[PBEsol on r2SCAN+rVV10 geometries] substrate-free Hf0.5Zr0.5O2 film with a thickness of 8 cation layers, cut parallel to the (101) plane of the polar Pca21 crystal, c-axis polarization, alternating hafnium and zirconium planes, NH3 uptake of 1 per 37 Å² per side (remark: not checked against measurements; includes the effect of the field from its faces' net charge; the bare film is only metastable; it may have no barrier to the lower form; only metastable): average adsorption energy E_ads per NH3 molecule, referenced to the clean slab (negative if favourable) = -1.541 eV